* beta-SnS: GGA-PBEsol lattice parameter along the a axis 4.039 Å, b 11.30 Å, lattice parameter c 4.036 Å, density 5.435 g/cm3, avg. NN distance r<sub>NN</sub> 2.589 Å, min. NN distance for Sn 2.589 Å [experiment: SnS (Pnma): density = 5.08 g/cm³ (288 to 298 K)]
* ZrTa2Nb3N6 [C2/m], at 12 GPa: GGA-PBE lattice parameter along the a axis 13.53 Å, b 3.102 Å, lattice parameter c 6.220 Å, density 10.65 g/cm3, avg. NN distance r<sub>NN</sub> 2.176 Å, minimum first-shell distance around Ta 2.162 Å
* YInSc2Al2N6 [C2], -0.8% uniaxial strain along [010]: GGA-PBE lattice parameter along the a axis 5.554 Å, b 9.448 Å, lattice parameter c 5.551 Å, density 5.278 g/cm3, avg. NN distance r<sub>NN</sub> 2.137 Å, minimum first-shell distance around In 2.276 Å
* TiHf2NbO8 [Pmmm], +1.2% biaxial strain in the (100) plane: GGA-PBEsol lattice parameter along the a axis 3.084 Å, b 6.793 Å, lattice parameter c 6.824 Å, density 7.268 g/cm3, avg. NN distance r<sub>NN</sub> 2.036 Å, minimum first-shell distance around Hf 2.038 Å
* CaB6 [Pm-3m]: GGA-PBEsol lattice parameter along the a axis 4.129 Å, density 2.475 g/cm3, avg. NN distance r<sub>NN</sub> 1.861 Å [experiment: a = 4.144 Å (CaB6 type), density = 2.44 g/cm³ (X-ray density)]
* rhombohedral GeSi<sub>7</sub>C<sub>8</sub> [R3m, no. 160]: GGA-PBE lattice parameter along the a axis 3.115 Å, lattice parameter c 61.14 Å, density 3.542 g/cm3, avg. NN distance r<sub>NN</sub> 1.900 Å, minimum first-shell distance around Ge 1.935 Å, longest center-to-vertex distance in the Ge coordination polyhedron 2.003 Å
* tetragonal GePbCSn [P-4m2, no. 115], -0.8% (001) biaxial strain: GGA-PBE lattice parameter along the a axis 3.992 Å, lattice parameter c 12.09 Å, density 7.079 g/cm3, avg. NN distance r<sub>NN</sub> 2.440 Å, minimum first-shell distance around Sn 2.295 Å, longest center-to-vertex distance in the Sn coordination polyhedron 2.619 Å
* TiRuPt2Si8 [Cmmm], at 12 GPa: GGA-PBEsol lattice parameter along the a axis 6.816 Å, b 13.70 Å, lattice parameter c 3.702 Å, density 7.341 g/cm3, avg. NN distance r<sub>NN</sub> 2.446 Å, ⟨d<sub>NN</sub>⟩ (Pt site, 8-fold coordination) 2.467 Å